Calculated properties

Calculations on the point defect $\mathrm{Ta_{Mo}}$ in Cr3Si-type Mo$_3$Sn (on 1 of 24 sublattice sites) with r2SCAN yield a lattice constant a of 5.100 angstrom, a ⟨d⟩ from the doped site to its 14 NNs of 2.970 angstrom and a relative change in volume per atom of 0.416 %.
Calculations on the point defect $\mathrm{Te_{S}}$ in ordered BaS$_{0.25}$Se$_{0.75}$ (Pmmm, no. 47) (on 1 of 4 sublattice sites) with r2SCAN yield a lattice constant a of 4.693 angstrom, a cell parameter along the b axis of 6.633 angstrom, a c of 9.383 angstrom, a ⟨d⟩ from the doped site to its 6 NNs of 3.417 angstrom and a relative change in volume per atom of 1.943 %.
With PBEsol, we obtain for Al$_4$Co$_2$Sc$_3$ (P-6, no. 174) a lattice constant a of 7.227 angstrom and a c of 3.204 angstrom.
Calculations on the point defect $\mathrm{Zr_{Gd}}$ in Ag$_2$Gd (I4/mmm, no. 139) (on 1 of 9 sublattice sites) with PBEsol yield a lattice constant a of 3.677 angstrom, a c of 9.173 angstrom, a ⟨d⟩ from the doped site to its 10 NNs of 2.969 angstrom and a relative change in volume per atom of -1.442 %.
With r2SCAN, we obtain for the point defect $\mathrm{Zn_{Al}}$ (4-fold site) in ordered YCu$_2$Ga$_{0.5}$Al$_{1.5}$ (C222, no. 21) (on 1 of 9 sublattice sites) a lattice constant a of 5.807 angstrom, a cell parameter along the b axis of 5.851 angstrom, a c of 9.997 angstrom, a ⟨d⟩ from the doped site to its 4 NNs of 2.450 angstrom and a relative change in volume per atom of -0.137 %.
With r2SCAN, we obtain for ordered AgGaS$_{0.5}$Te$_{1.5}$ (C2, no. 5) a lattice constant a of 13.02 angstrom, a cell parameter along the b axis of 6.291 angstrom and a c of 6.147 angstrom.
With PBEsol, we obtain for the point defect $\mathrm{Be_{Fe}}$ in L12 Fe$_3$Ga (8.33% Be-doped) a lattice constant a of 3.577 angstrom, a ⟨d⟩ from the doped site to its 12 NNs of 2.513 angstrom and a relative change in volume per atom of -1.758 %.
With r2SCAN, we obtain for Sb substituting for Ti in Ruddlesden–Popper Sr3Ti2O7 (I4/mmm) (1 in 8) a lattice constant a of 3.922 angstrom, a c of 20.36 angstrom, a ⟨d⟩ from the doped site to its 6 NNs of 1.961 angstrom and a relative change in volume per atom of 1.119 %.